DFT results

Compound & Symmetry & System & Functional & Result & measured \\
\hline
Al$_2$MgN$_4$Si & I-42m, No. 121 & - & an optimally tuned hybrid & theoretical electronic band gap 5.28 eV & - \\
HfLa$_3$Pd$_{12}$ & P4/mmm, No. 123 & - & the Boltzmann equation for a metal (r²SCAN, scaled by Ziman's formula, with PBEsol's spin-orbit correction) & phonon-limited resistivity at 77 K from the Ziman formula (r2SCAN, including any spin-orbit correction) 2.11 μΩ cm & - \\
Mg$_2$Te$_3$Zn & Imm2, No. 44 & - & r²SCAN+rVV10 & volume per atom 31.6 Å³ per atom & - \\
trigonal GST-147 & - & - & r²SCAN+D4 & theoretical electronic band gap 0.36 eV & GeSb4Te7 (amorphous): optical gap = 0.5 eV (film, optical transmission) \\
Cs₂NaAsBr₆ & Fm3̄m & - & r²SCAN+rVV10 & electron DOS mass 1.09 m_0; DOS effective mass m$_d$* for holes 7.29 m_0; minimum energy separation to the next conduction band for states near the CBM 1.07 eV; electron effective mass in the lightest direction 0.44 m_0; heaviest principal electron mass 0.44 m_0; abs(E$_c$↑ − E$_c$↓) 0.00 eV & - \\
FeB-type titanium monosilicide & Pnma, No. 62 & (0 0 1) face & r²SCAN & specific surface energy 2.00 J/m2 & - \\
Ni3Sn4 & C2/m & - & r²SCAN & current spin polarization P (majority minus minority) 0.00 %; minimum directional plasma frequency 3.48 eV; max. eigenvalue of the ω$_p$ tensor 5.74 eV; ρλ product 14.3 10⁻¹⁶ Ω m²; ρλ figure of merit along the optimum axis 10.4 10⁻¹⁶ Ω m²; resistivity–mean free path product along the least favorable axis 24.6 10⁻¹⁶ Ω m² & - \\
Cd4ZnO5 & R3m & - & TASK & theoretical difference between the minimum direct gap and the fundamental gap with the TASK functional 0.00 eV & - \\